Calculated properties

Ca2 In2 O5 [No. 46] by HSE06@PBE → computed band gap 2.26 eV
Bi1 Cs3 [No. 225] by DFT (PBEsol) → bulk modulus 10 GPa
marcasite-type FeSe2 [Pnnm] by DFT (PBE) → computed band gap 0.40 eV [expt.: band gap = 1.0 eV (orthorhombic)]
Br1 F2 Tl3 [No. 187] by DFT (PBE) → volume 27.1 Å³ per atom
ordered GeS0.25Se0.75 [No. 26], -3% [100] uniaxial strain, lateral dimensions fixed by rev-vdW-DF2 → hole mass (harmonic mean over directions) 0.315 m_e, energy relative to the unstrained cell 6.344 meV/atom, uniaxial stress, positive in tension -2.951 GPa
GaBS2 [P-6m2], +2.4% biaxial strain in the (0001) plane by rev-vdW-DF2 → strain normal to the (0001) plane -0.797 %
ordered In0.5Ga0.5As0.5Sb0.5 [No. 156] by DFT-LDA → lowest optical phonon at the zone centre (negative if imaginary) 39.01 cm⁻¹
zabuyelite (Li2CO3) [C2/c], -0.75% biaxial strain in the (100) plane by DFT (PBE) → longest distance from Li to its first shell of neighbours 2.031 Å, strain normal to the (100) plane 0.510 %
ordered Hf0.5Ti0.5S2 [No. 11] by DFT (PBE) → volume 18.8 Å³ per atom
B2SbN [P-4m2] by PET-OMat-S (machine-learned potential) (remark: doubtful: it relaxed to a cell whose proportions differ from the given one's by over 8%) → volume 11.7 Å³ per atom
InGaAl2N4 [P-4m2] by PET-OMat-S (machine-learned potential) → volume 12.1 Å³ per atom
CaSc2NbO6 [R32] by DFT (PBE) → density of states within about 0.2 eV of the Fermi level 0.428 states/eV per atom
InBN2 [Aem2] by vdW-DF-C09 → hole mass (harmonic mean over directions) 1.046 m_e
ordered Sn0.2Ge0.8S0.2Se0.8 [No. 12] by rev-vdW-DF2 → bulk modulus 55 GPa
Ge1 In2 O7 Si1 [No. 8] by DFT-LDA (remark: doubtful) → hole mass (harmonic mean over directions) 2.386 m_e
ordered Mg0.5Zn0.5SnO3 [No. 146] by DFT (r2SCAN) → hole mass (harmonic mean over directions) 2.076 m_e
Al1 N3 Sc1 Y1 [No. 12], +2.4% [001] uniaxial strain, lateral dimensions fixed by DFT (PBE) → mean electron mass 0.30 electron masses
Al2NP [R3m], +1.5% biaxial strain in the (0001) plane, other dimensions held by DFT (PBE) → energy relative to the unstrained cell 5.203 meV/atom, mean in-plane stress, positive in tension 3.589 GPa
Ga2 Mg1 P2 [No. 166] by MACE-MPA-0 (machine-learned potential) (remark: without LO-TO splitting) → top optical phonon 286 cm⁻¹
Cd2 Cu1 Se4 Sn1 [No. 12], pressurized to 12 GPa by DFT (r2SCAN) → computed band gap 0.00 eV
C2 Ta1 W1 [No. 166], uniaxial strain ε = +1.6% along [1-100] by DFT (PBE) → volume 10.8 Å³ per atom
As3 Ga5 N2 [No. 44] by DFT (r2SCAN) → lattice constant a 3.684 Å, lattice constant b 18.79 Å, lattice constant c 5.076 Å, density 5.684 g/cm³, mean distance to the nearest neighbour 2.141 Å, shortest distance from N to its first shell of neighbours 1.978 Å
As1 S9 Sb2 Tl9 [No. 156], ε_biax = +1% in the (11-20) plane by RPBE (remark: doubtful) → hole mass (harmonic mean over directions) 0.558 m_e
Ge3 Si7 Sn4 [No. 44] by DFT (r2SCAN) → density of states within about 0.4 eV of the Fermi level 0.060 states/eV per atom